DFT results

formula & space group & theory & E$_{form}$ [eV/atom] \\
\hline
NaKZnS2 & P3m1 & RPA@r2SCAN & -0.89 \\